First-principles data

When an I_Te center in a sheet of BiSbSe2Te (with 14.3% iodine) is calculated with HSE03, the calculated widest gap near the Fermi level is 1.003 eV, the calculated gap between filled and empty levels is 0.000 eV and the largest spin moment on one atom is 0.046 μB.

When SrGeMoO6 (P312) is calculated with PBE, the formation energy is -2.13 eV per atom.

When a Fe_Mg center in zinc-blende MgSe (F-43m) (1 in every 27 substituted) is calculated with r²SCANh, the calculated gap between filled and empty levels is 2.392 eV, the net spin moment of the cell is 4 μB and the largest spin moment on one atom is 3.513 μB.

We ran HSE06@PBE on Al2PAs (P3m1) and found that its calculated band gap is 2.40 eV.

We ran PBEsol on Sc3InAlGaN6 (Cm) (remark: doubtful) and found that its hole mass (harmonic mean over directions) is 0.674 m_e.

When a (010)-oriented monoclinic NbTe2 surface (C2/m) (7.2 Å thick film) is calculated with PBE, the mean distance to the nearest neighbour is 2.679 Å, the distance between the film's outermost nuclei is 7.238 Å and the shortest distance between two atoms is 2.614 Å.

When ordered Sc0.4In0.2Al0.4N (R-3m) is calculated with PBEsol, the lattice constant a is 3.087 Å and the lattice constant c is 37.50 Å.

When Mn substituting for Co in Heusler FeCo2Ge (Fm-3m) (1 in 16) is calculated with PBE, the substitution energy is -0.03 eV.

When PtAgMg (Imma) is calculated with LAK, the density of states within about 0.4 eV of the Fermi level is 0.361 states/eV per atom.

When a (11-20)-oriented wurtzite ZnTe surface (P63mc) (10.7 Å thick film) is calculated with PET-MAD-S 1.6 (machine-learned potential), the surface energy is 0.32 J/m². In experiments on ZnTe (F-43m), the surface energy is 0.56 J/m² ((110) face, fracture energy, fracture experiments).

We ran r2SCAN on Sc2ZnGeO6 (R3) and found that its shear modulus (Hill average) is 70.69 GPa, its Young's modulus (Hill average) is 184.0 GPa, its elastic constant C11 is 306.6 GPa and its elastic constant C12 is 151.7 GPa.

When Y3AlN4 (R-3m) is calculated with HSEsol, the calculated smallest direct gap is 2.087 eV.

We ran PET-OMAD-S (machine-learned potential) on a (100)-oriented ordered PtGe0.5Si0.5 surface (Pmn21) (5.4 Å thick film) and found that its surface energy is 1.51 J/m².

We ran PBE on a (110)-oriented rock-salt NaBr surface (4.3 Å thick film) and found that its calculated band gap is 3.93 eV. In the lab, bulk NaBr (NaCl structure, Fm-3m) shows a band gap of 7.5 eV (approximate value).

We ran PBE on K3Ag (Pm-3m) and found that its density is 1.930 g/cm³, its mean distance to the nearest neighbour is 4.091 Å, its lattice constant a is 5.786 Å, its mean distance from K to its 12 nearest neighbours is 4.091 Å and its mean distance from Ag to its 12 nearest neighbours is 4.091 Å.

When a neutral Ag interstitial in Ag3Al4 (I4/mmm) (35-atom cell, Ag-rich) is calculated with LDA (remark: doubtful: it includes the strain energy of another functional's geometry), the formation energy is 1.67 eV.

When P2SeS2 (Cm) is calculated with PBE+D3(BJ), the highest zone-centre vibration of the computed cell is 417.8 cm⁻¹.

We ran rev-vdW-DF2 on ordered Sn0.5Ge0.5S0.5Se0.5 (Pmc21) and found that its hole mass (harmonic mean over directions) is 0.346 m_e.

When the (11-20) surface of GaInO3 (R3c) (7.9 Å film) is calculated with PBEsol, the electron affinity is 5.54 eV.

When ordered LiAl0.5In0.5Se2 (I-4) is calculated with RPBE, the formation energy is -0.96 eV per atom.

When brunogeierite (GeFe2O4) is calculated with PBE, the magnetic moment is 1.14 μB per atom.

We ran SevenNet-0 (machine-learned potential) on ordered Ga1.5Al0.5O3 (R3) and found that its elastic constant C44 is 69.44 GPa, its Poisson's ratio (Hill average) is 0.318, its longitudinal speed of sound in a polycrystal is 7.513 km/s, its transverse speed of sound in a polycrystal is 3.881 km/s and its elastic Debye temperature is 605.9 K.

We ran PBE+D3(BJ) on a two-dimensional structure of ordered Ga0.5Al0.5Te (P3m1) (1-layer slab) (remark: doubtful) and found that its electron affinity is 3.23 eV.

When a (010)-oriented ordered W0.5Mo0.5 surface (Cmmm) (6.7 Å thick film) is calculated with PW91 (remark: doubtful), the density of states within about 0.2 eV of the Fermi level is 0.917 states/eV per atom.

When ordered Sn0.25Si0.75C (R3m) is calculated with PET-MAD-S 1.6 (machine-learned potential), the volume is 11.8 Å³ per atom.

We ran rev-vdW-DF2 on a neutral Al_Cu center (site 2 of 3) in PtCu3Al6 (P3m1) (relative to the pure elements, supercell of 30 atoms) (remark: doubtful: it includes the strain energy of another functional's geometry) and found that its formation energy is 1.54 eV.

We ran PBE on a neutral V_Nb center in sulvanite Cu3NbS4 (supercell size: 32 atoms) and found that its calculated widest gap near the Fermi level is 1.104 eV and its calculated gap between filled and empty levels is 0.000 eV.

We ran PBE on a neutral Ag_i center in AuAg5 (P-3m1) (Au-rich environment, 24 atoms per supercell) (remark: doubtful: it includes the strain energy of another functional's geometry) and found that its formation energy is 6.30 eV.

When the (11-20) surface of La2IrAgSb2 (R3m) (9.5 Å film) is calculated with PBE, the electron affinity is 3.26 eV.

When the (11-20) surface of MnFe3 (P-6m2) (7.3 Å film) is calculated with PBEsol (remark: doubtful), the density of states within about 0.2 eV of the Fermi level is 1.970 states/eV per atom.

When BaCaLiMgZn2 (Pm) is calculated with SCAN (remark: doubtful: it includes the strain energy of another functional's geometry), the formation energy is -0.12 eV per atom.

When a neutral V_Ti center in ZrTi2N3 (P-3m1) (supercell size: 24 atoms) is calculated with PBE+rVV10L, the density of states within about 0.4 eV of the Fermi level is 0.354 states/eV per atom.